Formula & Symmetry & Functional & Bulk modulus [GPa] \\
\hline
LuTiSn & P4/nmm, #129 & MACE-MPA-0 (machine-learned potential) & 75 \\
HfPtCuIn & F-43m, #216 & PBEsol & 167 \\
Mg2Cd2Hg2Te5S & C2 & r²SCAN & 42 \\
Ni₂CuAl & P4/mmm, #123 & PET-OMat-S (machine-learned potential) & 170 \\
Sr₂Zn₂In₂CdGa₃ & C2, #5 & PBEsol & 52 \\
Cd5S2Se2Te & R3m & PBEsol & 52 \\
CaPdNiP₂ & I-4m2, #119 & HSE06 & 127 \\
Ba₃Sr₃SSe₃Te₂ & Cm, #8 & PBEsol & 40 \\
Zr₂Ta₂Cu & I4/mmm, #139 & PBEsol & 141 \\
Ti3Zn2Cd & Cmmm & PBEsol & 110 \\
LaTiPt2Ga & I-4m2 & PBEsol & 134 \\
SnPtSe₄ & Imma, #74 & PBEsol & 36 \\
LiBeP & R-3m & PET-OMAD-S (machine-learned potential) & 68 \\
Li6Cl2I3Br & P1 & PBEsol & 19 \\
CoTaO₃ & R-3, #148 & PBEsol & 162 \\
NbNi₂ & Immm, #71 & PET-OMat-S (machine-learned potential) & 186 \\